Computed values

amorphous In-Ga-Zn-O (In:Ga:Zn = 4:1:1), In atom (bonded to 6 O at 2.04 to 2.38 Å), pristine structure from quench run 6
functional: HSE06 on r²SCAN geometries
remark: such values missed their lab check, which had only other elements; a learned potential made the glass
quadrupole coupling C_Q of ¹¹⁵In: -372 MHz

pristine (1̄11) facet of m-HfO₂, C atom (bonded to H, 2 C and Mg; one of 3 alike) of intact adsorbed MgCp2, surface coverage 0.76 nm⁻²
functional: HSE06 ΔSCF on r²SCAN+rVV10 geometries
remark: its lab check passed, but had no case like this; partly dissociated, with a bond stretched by over 18%
core-level C 1s binding energy (from the vacuum level of the adsorbate-free surface, calibrated to one measured line): 289.32 eV

amorphous In-Zn oxide (In:Zn = 5:1), In atom (bonded to 4 O; 2.79 Å from the defect) at interstitial H (charge -1; as a hydroxyl; nearest metals In at 2.4 Å, In at 2.7 Å, In at 2.8 Å, In at 2.8 Å and Zn at 3.2 Å)
functional: r²SCAN
remark: not checked against measurements; a learned potential made the glass; it may ionize in a larger cell; metals trap two of the electrons, and in HSE06 such forms are almost never as stable as charge +1; includes a lasting rearrangement of the glass; without the cell's charged background, about 0.2 eV higher per unit of positive charge; with the core hole its sign may differ
initial-state In 1s binding-energy shift (relative to its element's mean in the defect-free film): 0.59 eV
initial-state In 1s binding-energy shift (relative to the same atom without the defect): 0.34 eV

4H-SiC, Be_Si–N_C, 4H polytype, charge 0, spin 1/2, on the hexagonal site of C and the hexagonal site of Si, about Cs symmetry, nucleus: Si with 4 C at 1.86 to 1.91 Å, 1.86 Å from the atom with the most spin, mean of 2 alike
functional: HSE
net spin on the atom (in its Voronoi cell): 0.007 electrons
net s spin on the atom (in its PAW sphere): -0.003 electrons
net p spin on the atom (in its PAW sphere): -0.004 electrons
net d spin on the atom (in its PAW sphere): 0.009 electrons

rutile TiO₂(110) after surface fluorination to a terminal F coverage of 5.2/nm² and a bridging F coverage of 5.2/nm², etch step *TiF2 + *O + HF(g) + H2O(g) → *TiF2-F + *O-H + H2O(g) (HF splitting its H-F bond over TiF2 and O, with H2O as the proton's relay), Ti–O = 1.86/1.90/1.90/2.02 Å and Ti–F = 1.97/1.97 Å for one Ti of the site before the step, 1.15 nm² supercell
functional: HSE06-D3(BJ)//r²SCAN+rVV10
remark: not checked against measurements; sensitive to the slab's thickness; the surface is metastable, as it has a lower form
co-adsorption energy of both molecules before reaction (negative if bound): -0.79 eV
reaction energy (from the separated reactants to the separated products): 0.63 eV

gaseous HfF4(SMe2), name: (dimethyl sulfide)tetrafluorohafnium
functional: G0W0@ωB97X-D3(BJ)//ωB97X-D3(BJ)
remark: not checked against measurements
binding energy of occupied level 7 (counted from the highest, with levels of like energy grouped): 15.2 eV
binding energy of occupied level 8 (counted from the highest, with levels of like energy grouped): 15.4 eV
binding energy of occupied level 9 (counted from the highest, with levels of like energy grouped): 15.7 eV
binding energy of occupied level 10 (counted from the highest, with levels of like energy grouped): 15.7 eV
binding energy of occupied level 11 (counted from the highest, with levels of like energy grouped): 15.9 eV
binding energy of occupied level 12 (counted from the highest, with levels of like energy grouped): 16.5 eV

In-Zn-O in the amorphous phase (In:Zn at. ratio 1:5), Zn atom (bonded to 4 O; 3.15 Å from the defect) at interstitial H (charge +1; as a hydroxyl; nearest metals Zn at 2.4 Å, Zn at 2.4 Å, Zn at 2.5 Å, Zn at 2.8 Å and Zn at 2.8 Å)
functional: r²SCAN
remark: not checked against measurements; a learned potential made the glass; without the cell's charged background, about 0.2 eV higher per unit of positive charge; with the core hole its sign may differ
initial-state Zn 1s binding-energy shift (relative to its element's mean in the defect-free film): 0.04 eV
initial-state Zn 1s binding-energy shift (relative to the same atom without the defect): -0.01 eV

Pt-Al compound PtAl₂ [Fm3̄m, #225], vacancy-mediated migration of gallium, substitutional on the Al site, paired with V_Al
functional: r²SCAN
Bader charge of Ga (in the lowest state): 0.53 e
magnetic moment of Ga (in the lowest state): 0 μB
relaxation volume (in the lowest state): -5.2 Å³
shortest Ga-Pt distance (in the lowest state): 2.56 Å
shortest Ga-Al distance (in the lowest state): 2.94 Å

amorphous In-Ga-Zn-O (In:Ga:Zn = 1:4:1), metal atom (of those within 4 Å) whose 1s level changes most at an O vacancy (charge +2)
functional: r²SCAN ΔSCF
remark: not checked against measurements; a learned potential made the glass; without the cell's charged background, about 0.2 eV higher per unit of positive charge; most sites include a lasting rearrangement of the glass
core-level Zn 2p binding-energy shift (relative to its element's mean in the defect-free film, lowest of 8 sites where that is Zn): -0.22 eV
core-level Zn 2p binding-energy shift (relative to its element's mean in the defect-free film, highest of 8 sites where that is Zn): 1.03 eV

the aqueous cleavage of the Si-Br bond of Si(SiH3)3-Br (a cluster model of silicon after a halogen's etch) by F⁻, 6 further explicit waters, etchant at 1 mol/L, associative path
functional: ωB97M-V/SMD//B3LYP-D4
remark: this method missed its lab check; rough, as its top isn't a saddle
gas-phase electronic part of the Gibbs energy barrier at 25 °C: -45.6 kJ/mol
continuum solvation part of the Gibbs energy barrier at 25 °C: 12.4 kJ/mol
zero-point part of the Gibbs energy barrier at 25 °C: 3.5 kJ/mol
thermal enthalpy part of the Gibbs energy barrier at 25 °C: 4.3 kJ/mol
entropic (-TΔS) part of the Gibbs energy barrier at 25 °C: 46.4 kJ/mol

the reaction CH3N(CH3)CH2CH2* → CH3N(CH3)CHCH2* + H* on Al-terminated Ni2Al3(10-11)
functional: harmonic transition-state theory on optB88-vdW//rev-vdW-DF2
remark: the same calculation in rev-vdW-DF2 missed its lab check on barriers; the barrier may be too low, as DFT didn't follow the whole path
log10 of the forward rate constant in s⁻¹ (200 °C): 1.9
log10 of the forward rate constant in s⁻¹ (300 °C): 4.2
log10 of the forward rate constant in s⁻¹ (400 °C): 5.7
log10 of the backward rate constant in s⁻¹ (300 °C, per site at unit coverages): 1.7

(111) surface of germanium with one H atop every top-layer Ge atom, etch step (*Ge)GeH2Cl + H(g) → *Ge• + GeH3Cl(g) (H• breaking the last Ge-Ge back bond), 1.25 nm² slab cell
functional: transition-state theory on HSE06-D3(BJ)//r²SCAN+rVV10 with a CCSD(T) cluster correction
remark: this method missed its lab check on barriers; semilocal DFT tends to lower or remove radicals' barriers
log10 of the rate of crossing the barrier in s⁻¹ (from the gas at 1 Torr, per free site, 25 °C): -0.1
log10 of the rate of crossing the barrier in s⁻¹ (from the gas at 1 Torr, per free site, 250 °C): 2.2
log10 of the rate of crossing the barrier in s⁻¹ (from the gas at 1 Torr, per free site, 600 °C): 3.4

the aqueous cleavage of the Si-O bond of Si(OH)2-O in the ring Si(OH)2O(SiH2O)4 (a cluster model of SiO2) by two HF, 3 further explicit waters, etchant at 1 mol/L, its parts already together, associative path
functional: LC-ωPBE-D3(BJ)/SMD//B3LYP-D4
remark: this method missed its lab check; in ωB97M-V/SMD it lies below a neighboring minimum, so is no barrier from that side; a structure keeps a stray imaginary mode
Gibbs energy of the third transition state relative to the separated reactants (Si-O breaks, 25 °C): 40.9 kJ/mol

OH-terminated α-cristobalite SiO₂(101) with 4.9 single Si-OH groups per nm², band of the Si-O stretch of OH bonded to Si (mixed with the bend of OH bonded to Si; motion of the slab's own bonds; the lower in wavenumber of 2 such; one mode per cell) at the reacting site before the step O-Hf(C5H5)2Cl* + H2O → O-Hf(C5H5)2(OH)* + HCl (earlier: HfCp2Cl2 binds at O-H and loses Cl as HCl), 1.6 nm² per periodic cell
functional: GGA-PBEsol
remark: not checked against measurements
infrared intensity (per cell, field normal to the surface): 24 km/mol

amorphous In-Ga oxide (In:Ga = 1:1), Ga atom (bonded to 5 O; 2.47 Å from the defect) at interstitial H (charge +1; as a hydroxyl; nearest metals Ga at 2.4 Å, Ga at 2.5 Å, In at 2.6 Å, In at 2.6 Å and In at 2.7 Å)
functional: LAK on r²SCAN geometries
remark: such values missed their lab check; a learned potential made the glass
quadrupole coupling C_Q of ⁷¹Ga: -22.2 MHz

(0001) LaF₃, reaction La(tfac)* + F* + Htfac(g) → La(tfac)2* + HF(g) (tfac = trifluoroacetylacetonate) at a top La atom (originally bonded to 9 F), 1.33 nm² slab cell
functional: rev-vdW-DF2//r²SCAN+rVV10
remark: not checked against measurements; a state may be metastable
reaction energy of the ligand's uptake: 0.14 eV

aqueous-phase OH⁻ attack cleaving the Hf–N linkage of the HfF₃-NH₂ cluster representing an oxidized hafnium nitride surface, hydrolysis reaction, 3 additional explicit waters, etchant concentration 1 mol/L
functional: LC-ωPBE-D3(BJ)/SMD//B3LYP-D4
remark: this method missed its lab check; includes the metal's uptake of water; the metal may hold too few waters
Gibbs energy of the reactant complex relative to the separated reactants (25 °C): -198.8 kJ/mol
Gibbs energy of the transition state relative to the separated reactants (Hf-N breaks, 25 °C): -142.5 kJ/mol
Gibbs energy of the product complex relative to the separated reactants (25 °C): -191.4 kJ/mol

bare θ-TaN(0001), ending in Ta, C atom (in C3H7O; bonded to H, O and 2 C) of reacted iPrOH (split into C3H7O (on Ta) and H (on Ta)), surface coverage 1.12 nm⁻²
functional: PBEsol ΔSCF on r²SCAN+rVV10 geometries
remark: not checked against measurements; the surface is metastable, as it has a lower form; other products may be lower
core-level C 1s binding-energy shift (relative to C bonded to H, O and 2 C in gaseous iPrOH, after adding the adsorbate-free surface's work function): -0.60 eV

β-Si₃N₄(0001) covered with NH₂ (6.0 nm⁻²) and NH (6.0 nm⁻²), band of the antisymmetric Si-N stretch of N bonded to Hf and two Si (one mode per cell) at the reacting site before the step N-HfCl3* + N2H4 → N-HfCl2(NHNH2)* + HCl (earlier: HfCl4 binds at N-H and loses Cl as HCl), 1.5 nm² per periodic cell
functional: rev-vdW-DF2
mean length of the stretching bonds: 1.714 Å

sapphire (Al₂O₃), Os_Al, charge -2, spin 1/2, about C1 symmetry, nucleus: O with 4 Al at 1.79 to 2.08 Å, 4.34 Å from the atom with the most spin
functional: r²SCAN on HSE06 geometries
remark: this charge is never the stable one; in a test radical the isotropic part was over 25% off the all-electron value
isotropic ¹⁷O hyperfine coupling a: -9.77 MHz
axial ¹⁷O hyperfine coupling b (A∥ = a + 2b): -0.54 MHz

acid ionization of [Ce(HSO₄)(H₂O)₇]³⁺ in water to H⁺ and the conjugate base [Ce(SO₄)(H₂O)₇]²⁺, ligand, in any protonation state: sulfate
functional: r²SCAN-D4/SMD//B3LYP-D4 with 12 explicit outer waters
remark: the same calculation in ωB97M-V/SMD missed its lab check; the method's mean absolute error on like measurements is 2.6 log units
pKa at 25 °C: -8.6

CH₃C(C)O* dissociation into CH₃CO* and C* on Pt(111)
functional: rev-vdW-DF2
remark: not checked against measurements
reaction energy (each species adsorbed separately): 0.01 eV

the reaction SiH3Cl* → SiH2Cl* + H* on Si-terminated NbSi2(10-12) precovered with 16.3 F per nm², 1.53 nm² cell
functional: optB88-vdW//rev-vdW-DF2
remark: the same calculation in rev-vdW-DF2 missed its lab check on clean surfaces' barriers; the layer has a lower arrangement that the search missed; the surface itself rearranges; the layer rearranges into a lower form than its reference; may include a further rebuilding of the surface; only an estimate, as no saddle converged
energy of the transition state relative to the gas-phase reactant: 0.91 eV
energy of the transition state less that on the clean surface, both relative to the gas: 1.72 eV

(CH₃)₃CNH₂(ad) → CH₃C(CH₂)(CH₃)NH₂(ad) + H(ad) on Mo(110) with toluene precoverage 1.1 nm⁻², slab cell with a surface area of 1.75 nm²
functional: harmonic transition-state theory on rev-vdW-DF2
remark: this method missed its lab check on clean surfaces' barriers; any barrier to entering the layer is left out; may be too fast, as any rise to the separated fragments isn't counted
log10 of the reaction probability per collision from the gas (300 °C, if the layer doesn't block it): -0.1

gaseous HfF(OH)3, name: fluorotrihydroxohafnium
functional: binary-encounter-Bethe (BEB) theory on G0W0 levels//ωB97X-D3(BJ)
remark: not checked against measurements
peak total electron-impact ionization cross section: 11.5 Å²
electron energy at the peak of the ionization cross section: 94 eV

the reaction (Cp)* + O* → cyclo[CCHCHCHCH]* + OH* on Ir(100)
functional: harmonic transition-state theory on RPBE//rev-vdW-DF2
log10 of the forward rate constant in s⁻¹ (200 °C, per site at unit coverages): 0.9
log10 of the forward rate constant in s⁻¹ (300 °C, per site at unit coverages): 2.9
log10 of the forward rate constant in s⁻¹ (400 °C, per site at unit coverages): 4.3
log10 of the backward rate constant in s⁻¹ (300 °C, per site at unit coverages): 7.6

In₂O₃ in the amorphous state, In atom (bonded to 6 O at 2.12 to 2.31 Å) (the higher in coupling of 2 such), pristine structure from quench run 6
functional: r²SCAN
remark: such values missed their lab check, which had only other elements; a learned potential made the glass
quadrupole coupling C_Q of ¹¹⁵In: 157 MHz
field-gradient asymmetry η: 0.75

amorphous In-Ga-Zn oxide (In:Ga:Zn = 10:1:1), O atom (bonded to 3 In and 1 Zn; 3.65 Å from the defect) at an O vacancy holding two H (charge +2; as one H on metal and a hydroxyl; the missing O was bonded to 2 In and 1 Ga; nearest metals Ga at 1.8 Å, In at 2.0 Å, In at 2.3 Å, In at 3.2 Å and In at 3.5 Å)
functional: LAK on r²SCAN geometries
remark: such values missed their lab check; a learned potential made the glass
quadrupole coupling C_Q of ¹⁷O: -3.01 MHz

the aqueous oxidation of the Ge-Ge bond of GeH3-GeH3 (a cluster model of germanium) by peracetic acid with HF, 3 further explicit waters, etchant at 1 mol/L, its parts already together, one-step oxidation
functional: ωB97M-V/SMD//B3LYP-D4
remark: this method missed its lab check; B3LYP-D4 and ωB97M-V disagree, so the saddle may be misplaced; probably too high, as this functional overestimates saddles with a long O-O bond; ωB97M-V's barriers for Ge and SiGe are far above those from measured etch rates
gas-phase electronic part of the Gibbs energy barrier at 25 °C: 137.7 kJ/mol
continuum solvation part of the Gibbs energy barrier at 25 °C: -23.6 kJ/mol
zero-point part of the Gibbs energy barrier at 25 °C: -2.7 kJ/mol
thermal enthalpy part of the Gibbs energy barrier at 25 °C: 2.0 kJ/mol
entropic (-TΔS) part of the Gibbs energy barrier at 25 °C: 46.7 kJ/mol

gaseous BFBr2, name: dibromofluoroborane
functional: binary-encounter-Bethe (BEB) theory on Hartree-Fock orbitals with an ωB97M-V threshold
remark: this method missed its lab check
peak total electron-impact ionization cross section: 9.65 Å²

amorphous In-Ga-Zn-O (In:Ga:Zn = 1:2:1), O atom (bonded to 1 In and 2 Ga; 3.02 Å from the defect) at interstitial H (charge -1; as H on metal; nearest metals Ga at 1.6 Å, In at 2.1 Å, Zn at 2.9 Å, Zn at 3.4 Å and Zn at 3.4 Å)
functional: HSE06 on r²SCAN geometries
remark: such values missed their lab check; a learned potential made the glass; usually not the lowest form at this charge; includes a lasting rearrangement of the glass
quadrupole coupling C_Q of ¹⁷O: 3.68 MHz

titanium aluminum nitride (Ti₂AlN) [P6₃/mmc, #194], vacancy-mediated migration of vanadium, substitutional on the Al site, paired with V_Al
functional: optB86b-vdW on r²SCAN geometries
remark: the same calculation in r2SCAN missed its lab check; an upper bound; diffusion in real samples may be far faster
activation energy of diffusion with equilibrium vacancies (against bulk Al): 4.02 eV